Calculated properties

We ran Boltzmann equation in r²SCAN on BeWO4 (F-43m) (temperature: 300, grain: 20) and found that its r2SCAN BTE mode-averaged phonon linewidth normalized by frequency at 300 K is 58.11 %. When cubic K3NaBaW3O12 (Ia-3) (temperature: 300) is calculated with Boltzmann equation in r²SCAN, the r2SCAN BTE mode-averaged phonon linewidth normalized by frequency at 300 K is 14.00 %. We ran Boltzmann equation in r²SCAN on orthorhombic potassium lithium aluminum oxide K4LiAlO4 (Pbca) (temperature: 300) and found that its r2SCAN BTE mode-averaged phonon linewidth normalized by frequency at 300 K is 10.00 %. When orthorhombic MnGeO4 (Cmmm) (temperature: 300) is calculated with Boltzmann equation in r²SCAN, the r2SCAN BTE mode-averaged phonon linewidth normalized by frequency at 300 K is 0.80 % and the proportion of κL due to wave-like phonon tunnelling at 300 K (Boltzmann equation, r2SCAN) is 0.61 %. We ran Boltzmann equation in r²SCAN on Cs6K4Pd3Pt2C10 (Cm) (temperature: 300) and found that its r2SCAN BTE mode-averaged phonon linewidth normalized by frequency at 300 K is 4.37 % and its proportion of κL due to wave-like phonon tunnelling at 300 K (Boltzmann equation, r2SCAN) is 28.19 %. When cubic potassium hexafluoronickelate(IV) (K2NiF6) (Fm-3m) (temperature: 300) is calculated with Boltzmann equation in r²SCAN, the r2SCAN BTE mode-averaged phonon linewidth normalized by frequency at 300 K is 10.70 %. We ran Boltzmann equation in r²SCAN on triclinic cesium potassium titanium oxide Cs5KTi2O7 (P-1) and found that its r2SCAN BTE mode-averaged phonon linewidth normalized by frequency at 300 K is 8.37 %. When cubic intermetallic Cs7AgPb8 (Pa-3) (temperature: 300) is calculated with Boltzmann equation in r²SCAN+rVV10, the r2SCAN BTE mode-averaged phonon linewidth normalized by frequency at 300 K is 12.60 %.